First-principles data

Task: estimate the DFT-r2SCAN result for LiBaH3 (Pm-3m).
Answer: bulk elastic modulus 39 GPa

Task: estimate the r²SCAN+rVV10 result for B₄CrGd (Pbam, no. 55).
Answer: bulk elastic modulus 202 GPa